Relaxed structures from a DFT study of a Ga vacancy near the interface of Al2O3 on Ga-terminated GaAs(001)

They can include metastable forms and reference structures, such as a clean host or a free molecule. Learned potentials proposed many of the starting structures, and made any amorphous part.

A periodic cell (Al56As48Ga55H2O95, charge -1), relaxed in r2SCAN:
256
Lattice="11.3358 0 0 0 11.3358 0 -0.0466 0.1965 31.2178" pbc="T T T"
Ga 8.667 8.694 0.152
Ga 2.565 8.82 0.225
Ga 8.165 2.734 0.258
O 1.735 4.085 0.255
Ga 5.799 5.489 0.328
Ga 0.128 11.254 0.318
Ga 5.267 0.459 0.493
Ga 2.857 2.896 0.995
As 9.814 4.282 1.389
As 1.257 7.147 1.476
As 7.066 7.255 1.489
As 4.096 10.041 1.709
As 9.892 10.049 1.741
As 1.333 1.323 1.928
As 6.965 1.449 1.877
As 4.37 4.43 1.963
Ga 8.455 5.724 2.935
Ga 11.21 2.948 3.014
Ga 5.603 8.586 3.016
Ga 2.689 5.829 3.05
Ga 11.288 8.519 3.065
Ga 8.441 0.027 3.209
Ga 5.695 2.948 3.346
Ga 2.775 11.327 3.315
As 9.834 1.54 4.528
As 1.323 4.332 4.465
As 9.844 7.107 4.464
As 4.158 7.205 4.479
As 6.992 9.939 4.545
As 4.196 1.488 4.63
As 7.127 4.413 4.589
As 1.31 9.903 4.607
Ga 11.26 5.724 5.933
Ga 5.579 5.777 5.929
Ga 8.433 8.514 5.939
Ga 5.613 0.051 6.011
Ga 11.237 0.072 5.951
Ga 2.726 2.923 5.967
Ga 8.46 2.926 6.008
Ga 2.775 8.547 6.002
As 1.325 1.473 7.378
As 7.025 1.495 7.398
As 4.175 4.34 7.358
As 9.874 4.323 7.405
As 1.344 7.125 7.384
As 6.996 7.149 7.389
As 4.181 9.973 7.405
As 9.823 9.972 7.363
Ga 5.57 2.9 8.808
Ga 11.249 2.876 8.825
Ga 2.767 5.73 8.82
Ga 8.417 5.719 8.809
Ga 5.6 8.573 8.838
Ga 11.269 8.571 8.799
Ga 2.745 11.38 8.813
Ga 8.419 11.388 8.822
As 4.165 1.447 10.214
As 9.845 1.44 10.247
As 1.352 4.288 10.2
As 7.001 4.301 10.23
As 4.162 7.176 10.247
As 9.839 7.155 10.197
As 1.341 9.972 10.259
As 6.993 9.998 10.258
Ga 2.711 2.823 11.621
Ga 11.267 5.72 11.594
Ga 5.598 5.76 11.641
Ga 8.461 8.593 11.642
Ga 8.383 2.829 11.662
Ga 2.756 8.571 11.737
Ga 5.543 11.384 11.718
Ga 11.27 11.384 11.719
As 4.139 4.27 12.927
As 9.882 4.256 12.957
As 7.019 7.222 13.033
As 6.99 1.41 13.13
As 1.307 1.5 13.145
As 1.3 7.109 13.08
As 9.859 9.96 13.127
As 4.094 10.038 13.226
Ga 8.507 5.724 14.272
Ga 5.502 2.912 14.402
Ga 2.688 5.554 14.385
Ga 11.124 2.857 14.575
Ga 11.27 8.54 14.582
Ga 5.644 8.64 14.552
Ga 8.507 11.396 14.623
Ga 2.678 0.201 14.742
As 7.065 4.335 15.583
As 4.266 6.907 15.619
As 9.827 7.011 15.861
As 4.128 1.7 16.033
As 1.307 4.271 15.951
As 10.031 1.276 16.067
As 7.105 9.93 16.11
As 1.44 9.793 16.158
Ga 8.323 2.747 16.844
Ga 5.768 5.685 17.071
Ga 5.78 0.36 17.207
Ga 3.021 8.091 17.216
Ga 0.19 5.978 17.334
Ga 8.25 8.001 17.416
Ga 2.408 2.79 17.628
O 0.3 10 17.559
O 6.951 1.758 17.873
O 6.63 7.134 17.947
O 1.322 7.435 17.911
H 5.031 4.712 18.05
O 1.551 1.368 18.314
O 8.681 3.679 18.412
O 4.255 8.386 18.602
O 4.689 11.167 18.662
O 9.391 7.903 18.832
O 11.255 5.078 18.93
Al 0.764 8.849 18.854
O 2.837 4.011 19.007
O 2.074 10.009 19.449
Al 7.52 2.455 19.453
Al 5.824 7.62 19.536
Al 1.227 0.263 19.567
Al 10.005 3.881 19.639
Al 3.86 9.731 19.728
Al 5.185 0.745 20.048
O 6.379 3.799 20.084
Al 4.389 4.079 20.073
Al 1.385 4.762 20.1
O 4.912 6.077 20.21
O 6.893 0.732 20.277
O 9.096 2.342 20.305
O 1.87 6.601 20.324
O 0.326 3.167 20.357
O 7.325 6.925 20.435
O 6.086 9.292 20.434
Al 8.897 7.695 20.486
O 0.059 8.582 20.486
O 10.88 11.294 20.457
O 4.345 2.214 20.641
O 9.045 4.927 20.844
Al 7.236 5.215 20.806
Al 3.461 6.687 21.046
O 1.831 0.935 21.148
O 3.811 8.448 21.118
O 8.784 9.379 21.058
Al 7.363 10.495 21.15
O 4.244 10.997 21.152
Al 9.774 1.124 21.252
O 3.113 4.671 21.302
Al 0.538 7.063 21.408
Al 10.48 9.814 21.411
Al 0.912 2.312 21.731
O 0.328 5.264 21.678
Al 3.429 1.187 21.81
O 9.944 7.153 21.997
O 8.593 0.268 22.155
Al 5.025 9.303 22.169
Al 9.997 5.26 22.366
O 6.76 5.218 22.53
O 10.779 1.786 22.587
O 6.491 10.349 22.803
O 2.155 2.831 22.88
O 3.541 6.585 22.924
O 1.041 7.69 23.014
O 6.023 7.895 23.013
Al 2.965 4.545 23.057
O 6.691 2.128 23.246
O 10.825 9.81 23.161
O 9.042 3.849 23.286
Al 5.393 6.209 23.321
O 4.014 0.883 23.448
Al 7.254 3.809 23.495
O 4.617 4.404 23.639
O 3.736 9.442 23.563
Al 7.681 0.361 23.692
Al 10.642 7.621 23.785
Al 2.639 7.969 23.777
Al 9.859 2.444 23.958
O 10.611 5.835 24.012
Al 7.13 8.893 24.038
O 1.523 0.734 24.301
Al 5.36 1.647 24.27
Al 0.388 10.718 24.389
Al 3.092 10.924 24.434
O 8.268 10.204 24.516
Al 1.556 2.614 24.635
O 2.003 4.511 24.591
O 8.78 7.825 24.648
O 8.772 1.4 24.81
O 11.161 3.092 24.935
O 1.762 9.711 24.956
O 6.833 4.226 25.145
O 5.32 6.307 25.079
O 6.439 0.507 25.19
Al 5.02 4.48 25.41
Al 10.892 4.816 25.377
O 4.704 2.665 25.525
O 2.331 7.227 25.473
O 11.016 8.208 25.518
Al 9.481 9.402 25.476
O 6.13 8.981 25.603
O 10.628 10.791 25.774
O 3.993 11.413 25.929
Al 2.25 5.513 26.038
Al 1.327 8.513 26.195
O 9.407 5.141 26.317
Al 5.873 7.361 26.333
Al 7.805 1.163 26.387
O 2.047 2.344 26.39
Al 5.656 10.544 26.352
Al 8.977 7.11 26.472
Al 3.718 1.747 26.601
O 3.763 4.895 26.649
Al 7.622 4.584 26.699
O 0.621 5.26 26.745
O 7.356 6.524 26.81
O 7.936 2.791 27.023
O 8.882 8.93 27.071
Al 10.555 11.099 27.507
O 6.685 0.175 27.601
O 4.63 7.254 27.583
O 2.09 9.051 27.722
O 9.088 0.689 27.772
Al 0.874 2.313 27.776
O 6.061 4.544 27.784
O 4.837 9.854 27.833
O 0.709 0.568 28.002
O 10.686 3.172 27.981
O 9.963 6.938 27.97
Al 10.424 5.195 28.075
O 4.36 1.695 28.221
Al 4.518 5.556 28.259
Al 9.025 2.665 28.413
Al 3.743 8.559 28.366
O 11.013 9.714 28.481
O 8.637 4.526 28.733
Al 9.661 8.563 28.744
Al 4.844 11.328 28.76
Al 1.426 10.368 28.904
O 1.865 2.843 29.132
O 3.045 5.388 29.122
Al 7.702 11.461 29.199
Al 6.961 4.865 29.279
O 3.029 11.3 29.281
Al 3.145 1.725 29.537
O 0.107 5.354 29.577
O 5.694 6.038 29.732
O 8.43 9.844 29.697
Al 1.721 4.583 29.799
O 8.297 1.849 29.859
O 3.49 8.489 30.043
O 6.017 11.453 30.079
H 10.776 0.965 30.404
O 9.786 7.727 30.452
O 1.17 10.149 30.69
O 6.905 4.211 30.909
O 3.941 1.964 31.065
Ga 10.855 6.26 31.136

A periodic cell (Al56As48Ga55H2O95, net moment 1 μB), relaxed in r2SCAN:
256
Lattice="11.3358 0 0 0 11.3358 0 -0.0466 0.1965 31.2178" pbc="T T T"
Ga 8.665 8.68 0.133
O 1.737 4.083 0.232
Ga 2.566 8.812 0.229
Ga 8.163 2.727 0.252
Ga 5.793 5.479 0.303
Ga 0.121 11.246 0.303
Ga 5.262 0.453 0.495
Ga 2.842 2.891 0.991
As 9.794 4.284 1.388
As 1.234 7.15 1.476
As 7.038 7.257 1.474
As 4.072 10.048 1.717
As 9.866 10.052 1.727
As 1.3 1.33 1.921
As 6.943 1.462 1.877
As 4.349 4.439 1.949
Ga 8.416 5.729 2.926
Ga 11.177 2.95 3.016
Ga 2.659 5.83 3.045
Ga 5.568 8.584 3.015
Ga 11.248 8.524 3.061
Ga 8.408 0.027 3.203
Ga 5.658 2.957 3.343
Ga 2.732 11.334 3.314
As 9.784 1.55 4.532
As 1.276 4.345 4.468
As 9.79 7.121 4.463
As 4.105 7.217 4.488
As 6.942 9.951 4.545
As 4.144 1.505 4.629
As 7.077 4.428 4.594
As 1.252 9.92 4.61
Ga 11.198 5.737 5.929
Ga 5.517 5.785 5.936
Ga 8.367 8.523 5.94
Ga 5.55 0.062 6.008
Ga 11.175 0.087 5.962
Ga 2.667 2.936 5.969
Ga 8.4 2.935 6.009
Ga 2.702 8.559 6.007
As 1.25 1.506 7.395
As 6.947 1.514 7.404
As 9.799 4.347 7.411
As 4.095 4.359 7.374
As 1.257 7.143 7.398
As 6.917 7.171 7.402
As 4.095 10.003 7.409
As 9.746 9.988 7.37
Ga 2.659 0.076 8.826
Ga 8.328 0.063 8.819
Ga 5.486 2.916 8.815
Ga 11.171 2.917 8.841
Ga 2.672 5.747 8.831
Ga 8.334 5.737 8.814
Ga 5.488 8.585 8.835
Ga 11.169 8.585 8.815
As 4.06 1.495 10.247
As 9.751 1.466 10.239
As 6.899 4.334 10.241
As 9.72 7.182 10.234
As 1.243 4.343 10.251
As 4.044 7.201 10.268
As 1.25 9.989 10.264
As 6.866 10.024 10.251
Ga 8.285 2.854 11.638
Ga 8.27 8.591 11.645
Ga 2.618 2.891 11.665
Ga 5.474 5.78 11.652
Ga 11.172 5.802 11.66
Ga 5.417 11.394 11.721
Ga 11.164 11.401 11.69
Ga 2.629 8.592 11.771
As 9.761 4.289 12.961
As 4.005 4.371 13.011
As 1.233 1.473 13.144
As 6.85 1.466 13.103
As 6.809 7.258 13.101
As 9.707 9.971 13.059
As 1.178 7.202 13.205
As 3.991 10.034 13.256
Ga 8.307 5.72 14.235
Ga 5.358 2.931 14.402
Ga 11.097 2.907 14.488
Ga 2.649 5.729 14.541
Ga 8.329 11.385 14.492
Ga 5.372 8.601 14.719
Ga 11.05 8.658 14.665
Ga 2.58 0.137 14.786
As 6.835 4.425 15.604
As 9.685 6.947 15.826
As 9.806 1.387 15.886
As 1.284 4.216 15.932
As 4.067 1.651 16.044
As 3.814 7.203 16.09
As 7.012 9.95 16.073
As 0.403 10.653 16.139
Ga 8.164 2.886 16.856
Ga 5.532 5.817 17.104
Ga 5.788 0.398 17.219
Ga 0.08 5.86 17.227
Ga 8.122 8.019 17.297
Ga 2.393 2.715 17.64
O 0.839 7.564 17.833
O 6.925 1.805 17.902
O 6.668 7.092 17.989
O 0.174 10.259 17.968
H 5.035 4.736 18.166
O 1.534 1.279 18.292
O 8.708 3.7 18.413
Ga 2.6 8.024 18.428
Al 11.06 8.677 18.626
O 4.825 11.191 18.715
O 9.386 8.087 18.786
O 4.426 8.278 18.79
O 11.29 5.037 18.879
O 2.842 3.975 18.993
O 2.397 9.825 19.274
Al 1.272 11.289 19.371
Al 7.574 2.448 19.479
Al 10.056 3.858 19.624
Al 5.936 7.587 19.609
Al 4.164 9.755 19.812
Al 4.449 4.093 20.047
Al 1.434 4.706 20.048
Al 5.258 0.826 20.088
O 6.459 3.786 20.106
O 2.101 6.814 20.088
O 6.969 0.774 20.308
O 9.177 2.326 20.269
O 5.055 6.043 20.324
O 0.377 3.191 20.395
O 7.45 6.914 20.421
O -0.001 8.611 20.415
O 6.15 9.312 20.44
Al 8.969 7.724 20.544
O 10.916 11.254 20.481
O 4.374 2.264 20.659
O 9.142 4.93 20.823
Al 7.315 5.2 20.818
O 1.911 0.787 21.027
Al 3.595 6.701 21.102
O 8.808 9.394 21.067
Al 9.828 1.107 21.234
O 3.103 4.758 21.248
O 3.919 8.463 21.242
Al 7.402 10.525 21.178
O 4.376 11.039 21.192
Al 0.727 7.194 21.272
O 0.452 5.448 21.485
Al 10.487 9.841 21.472
Al 0.988 2.152 21.627
Al 3.446 1.183 21.817
O 9.977 7.186 22.013
O 8.668 0.254 22.167
Al 10.134 5.309 22.3
Al 5.122 9.3 22.284
O 6.878 5.219 22.542
O 10.861 1.738 22.557
O 2.251 2.744 22.762
O 6.567 10.353 22.828
O 3.638 6.564 22.945
O 1.175 7.746 22.906
Al 3.064 4.489 23.006
O 6.136 7.88 23.035
O 6.779 2.119 23.244
O 10.88 9.751 23.194
O 9.156 3.85 23.257
Al 5.497 6.186 23.328
O 4.073 0.879 23.458
Al 7.365 3.798 23.498
O 4.712 4.375 23.595
O 3.854 9.435 23.644
Al 7.758 0.342 23.714
Al 10.764 7.633 23.735
Al 2.744 7.967 23.77
Al 9.942 2.419 23.923
O 10.779 5.83 23.94
Al 7.242 8.844 24.092
O 1.584 0.71 24.268
Al 5.438 1.635 24.26
Al 0.458 10.693 24.405
O 2.101 4.44 24.515
O 8.359 10.183 24.519
Al 3.168 10.923 24.458
Al 1.628 2.578 24.582
O 8.833 7.793 24.663
O 8.854 1.391 24.802
O 11.241 3.077 24.89
O 1.838 9.697 24.953
O 6.909 4.221 25.133
O 5.387 6.285 25.078
O 6.513 0.489 25.188
Al 10.925 4.798 25.329
Al 5.093 4.458 25.398
O 2.376 7.194 25.426
O 4.78 2.653 25.516
O 11.101 8.195 25.474
Al 9.57 9.371 25.478
O 6.205 8.962 25.624
O 10.699 10.771 25.781
O 4.061 11.412 25.945
Al 2.299 5.469 25.972
Al 1.399 8.486 26.182
O 9.452 5.14 26.266
Al 5.918 7.342 26.345
Al 7.867 1.145 26.386
O 2.102 2.323 26.354
Al 5.716 10.528 26.368
Al 9.012 7.09 26.467
Al 3.78 1.754 26.599
O 3.803 4.87 26.608
Al 7.674 4.567 26.705
O 0.675 5.226 26.68
O 7.4 6.509 26.833
O 7.976 2.774 27.008
O 8.946 8.911 27.062
Al 10.6 11.088 27.512
O 4.65 7.238 27.566
O 6.735 11.501 27.602
Al 0.916 2.305 27.739
O 2.134 9.033 27.711
O 9.14 0.686 27.764
O 6.082 4.527 27.753
O 4.883 9.835 27.844
O 10.722 3.168 27.949
O 10.027 6.921 27.942
O 0.754 0.56 27.99
Al 10.469 5.175 28.044
O 4.395 1.69 28.227
Al 4.535 5.535 28.23
Al 9.063 2.646 28.4
Al 3.78 8.542 28.374
O 11.055 9.702 28.484
O 8.653 4.521 28.681
Al 9.706 8.544 28.737
Al 4.864 11.316 28.765
Al 1.465 10.355 28.901
O 1.892 2.837 29.104
O 3.057 5.375 29.084
Al 7.723 11.454 29.208
Al 6.977 4.857 29.254
O 3.059 11.289 29.275
Al 3.164 1.717 29.529
O 0.124 5.338 29.557
O 5.701 6.021 29.704
O 8.454 9.836 29.683
Al 1.741 4.573 29.776
O 8.318 1.845 29.85
O 3.498 8.482 30.047
O 6.034 11.447 30.086
H 10.775 0.943 30.374
O 9.788 7.707 30.435
O 1.188 10.153 30.688
O 6.919 4.211 30.885
O 3.933 1.956 31.069
Ga 10.862 6.237 31.122

A periodic cell (Al56As48Ga55H2O95, net moment 1 μB), relaxed in r2SCAN:
256
Lattice="11.3358 0 0 0 11.3358 0 -0.0466 0.1965 31.2178" pbc="T T T"
O 1.743 4.099 0.239
Ga 8.671 8.7 0.162
Ga 2.572 8.824 0.24
Ga 8.163 2.744 0.263
Ga 5.794 5.506 0.314
Ga 0.132 11.265 0.315
Ga 5.266 0.477 0.5
Ga 2.862 2.916 0.989
As 9.805 4.304 1.395
As 1.249 7.167 1.486
As 7.051 7.281 1.485
As 4.088 10.071 1.717
As 9.884 10.081 1.744
As 1.324 1.354 1.922
As 6.953 1.481 1.887
As 4.361 4.465 1.959
Ga 8.446 5.764 2.929
Ga 11.209 2.986 3.012
Ga 5.598 8.625 3.018
Ga 2.686 5.867 3.057
Ga 11.284 8.559 3.066
Ga 8.439 0.07 3.215
Ga 2.77 0.035 3.311
Ga 5.689 2.995 3.346
As 9.825 1.601 4.535
As 1.308 4.383 4.471
As 9.829 7.159 4.462
As 4.145 7.26 4.489
As 6.979 9.991 4.549
As 4.182 1.541 4.628
As 7.116 4.468 4.59
As 1.302 9.958 4.606
Ga 11.237 0.137 5.943
Ga 5.574 5.841 5.927
Ga 11.246 5.789 5.931
Ga 8.424 8.576 5.934
Ga 5.602 0.116 6.009
Ga 2.716 2.983 5.961
Ga 8.456 3.003 6.014
Ga 2.763 8.616 6.01
As 4.159 4.41 7.349
As 9.821 10.042 7.349
As 1.306 1.553 7.384
As 7.013 1.568 7.393
As 9.85 4.422 7.428
As 1.315 7.204 7.389
As 6.981 7.226 7.392
As 4.162 10.057 7.421
Ga 2.726 0.144 8.823
Ga 8.432 0.134 8.79
Ga 5.561 2.988 8.791
Ga 11.232 2.968 8.825
Ga 2.752 5.811 8.794
Ga 8.403 5.839 8.842
Ga 5.59 8.655 8.833
Ga 11.241 8.653 8.809
As 9.819 1.535 10.242
As 4.149 1.566 10.219
As 1.325 4.403 10.194
As 6.977 4.395 10.229
As 4.139 7.253 10.229
As 7.019 10.086 10.228
As 9.792 7.307 10.271
As 1.308 10.065 10.266
Ga 5.595 0.153 11.627
Ga 8.352 2.926 11.649
Ga 2.702 2.979 11.615
Ga 11.245 5.837 11.588
Ga 5.576 5.856 11.629
Ga 11.234 0.149 11.713
Ga 2.735 8.654 11.701
Ga 8.419 8.775 11.765
As 9.855 4.354 12.945
As 4.097 4.433 12.971
As 6.935 1.536 13.121
As 1.305 1.6 13.1
As 1.258 7.232 13.087
As 6.957 7.302 13.075
As 4.218 10.082 13.077
As 9.789 10.252 13.284
Ga 8.429 5.773 14.265
Ga 2.836 0.231 14.432
Ga 5.477 3.054 14.397
Ga 2.71 5.771 14.441
Ga 11.114 2.955 14.546
Ga 11.229 8.7 14.544
Ga 5.543 8.654 14.614
Ga 8.411 0.458 14.867
As 7.064 4.377 15.654
As 9.816 7.064 15.822
As 1.32 4.322 15.923
As 4.022 7.18 15.891
As 1.615 9.995 15.851
As 4.132 1.659 15.967
As 7.085 9.969 16.091
Ga 8.309 2.47 16.619
As 0.145 0.218 17.016
Ga 5.646 5.768 17.039
Ga 5.752 0.313 17.22
Ga 0.145 5.952 17.291
Ga 8.185 8.031 17.333
Ga 2.456 2.772 17.498
Ga 2.693 8.481 17.681
O 6.96 1.671 17.818
O 0.923 7.643 17.884
H 4.976 4.739 18.031
O 6.67 7.121 17.952
O 1.292 1.12 18.154
O 8.939 3.287 18.208
O 11.196 10.373 18.382
O 4.326 8.354 18.668
O 4.735 11.197 18.705
Al 11.127 8.638 18.8
O 11.262 5.045 18.892
O 9.443 7.987 18.85
O 2.83 3.843 18.972
O 2.307 9.921 19.252
Al 7.606 2.356 19.362
Al 5.835 7.58 19.539
Al 10.063 3.768 19.571
Al 1.16 11.236 19.609
Al 4.019 9.72 19.799
O 6.471 3.741 19.95
Al 4.409 4.028 20.032
Al 5.239 0.759 20.098
Al 1.39 4.716 20.088
O 4.932 6.013 20.206
O 6.955 0.682 20.267
O 0.361 3.104 20.293
O 1.889 6.571 20.256
O 9.102 2.312 20.351
O 7.354 6.865 20.392
O 6.082 9.261 20.439
Al 8.893 7.642 20.559
O 0.004 8.585 20.573
O 4.398 2.218 20.684
O 9.086 4.875 20.742
O 10.905 11.252 20.727
Al 7.272 5.137 20.755
O 1.887 0.861 20.997
Al 3.474 6.657 21.022
O 8.75 9.318 21.106
O 3.094 4.62 21.238
O 3.836 8.41 21.173
Al 7.348 10.457 21.185
O 4.306 10.994 21.191
Al 9.748 1.107 21.336
Al 0.583 7.036 21.393
Al 0.923 2.193 21.649
O 0.343 5.235 21.626
Al 10.408 9.779 21.58
Al 3.423 1.177 21.823
O 9.92 7.08 22.005
O 8.6 0.194 22.211
Al 5.039 9.242 22.242
Al 10.013 5.202 22.327
O 6.777 5.147 22.471
O 10.799 1.807 22.598
O 2.195 2.713 22.795
O 6.492 10.294 22.832
O 3.557 6.505 22.895
Al 3.002 4.463 23.004
O 1.064 7.641 23.004
O 6.06 7.834 23.019
O 6.693 2.062 23.244
O 9.04 3.808 23.249
Al 5.418 6.143 23.295
O 10.777 9.671 23.305
O 4.006 0.825 23.462
Al 7.25 3.749 23.473
O 4.653 4.334 23.593
O 3.745 9.371 23.604
Al 7.681 0.314 23.74
Al 10.662 7.568 23.816
Al 2.667 7.881 23.775
Al 9.865 2.427 23.976
O 10.64 5.773 23.987
Al 7.155 8.832 24.073
O 1.51 0.669 24.27
Al 5.36 1.584 24.275
O 2.052 4.414 24.536
Al 0.397 10.65 24.46
Al 3.099 10.865 24.458
Al 1.561 2.55 24.6
O 8.269 10.159 24.553
O 8.795 7.777 24.66
O 8.782 1.371 24.821
O 11.175 3.06 24.938
O 1.774 9.668 25.009
O 6.842 4.185 25.123
O 5.316 6.253 25.052
O 6.446 0.465 25.206
Al 5.026 4.425 25.385
Al 10.88 4.779 25.381
O 4.708 2.62 25.514
O 2.342 7.157 25.454
Al 9.502 9.354 25.491
O 11.035 8.134 25.556
O 6.126 8.933 25.609
O 10.624 10.751 25.815
O 4.004 11.37 25.939
Al 2.26 5.434 25.999
Al 1.351 8.437 26.221
O 9.403 5.111 26.314
Al 5.858 7.308 26.319
Al 7.811 1.128 26.409
O 2.046 2.288 26.365
Al 5.666 10.498 26.377
Al 8.972 7.073 26.492
Al 3.721 1.71 26.601
O 3.772 4.838 26.624
Al 7.615 4.546 26.69
O 0.639 5.211 26.716
O 7.346 6.481 26.795
O 7.937 2.763 27.024
O 8.884 8.886 27.081
Al 10.553 11.071 27.544
O 4.617 7.215 27.564
O 6.696 11.475 27.611
O 2.097 8.996 27.746
O 9.093 0.674 27.791
Al 0.876 2.285 27.764
O 6.061 4.508 27.777
O 4.843 9.816 27.855
O 0.714 0.539 28.009
O 10.685 3.148 27.979
O 9.95 6.896 27.989
Al 10.407 5.154 28.092
O 4.36 1.663 28.22
Al 4.514 5.517 28.239
Al 9.024 2.636 28.42
Al 3.753 8.514 28.39
O 11.016 9.681 28.501
O 8.636 4.496 28.735
Al 9.662 8.531 28.758
Al 4.834 11.295 28.779
Al 1.431 10.336 28.915
O 1.868 2.828 29.114
O 3.03 5.377 29.084
Al 7.696 11.446 29.221
Al 6.957 4.847 29.274
O 3.028 11.279 29.293
Al 3.143 1.709 29.536
O 0.101 5.335 29.577
O 5.685 6.02 29.712
O 8.431 9.833 29.704
Al 1.719 4.571 29.78
O 8.289 1.838 29.873
O 3.507 8.474 30.069
O 6.012 11.443 30.092
H 10.786 0.964 30.388
O 9.785 7.719 30.466
O 1.171 10.145 30.703
O 6.907 4.223 30.914
O 3.938 1.974 31.061
Ga 10.862 6.252 31.14
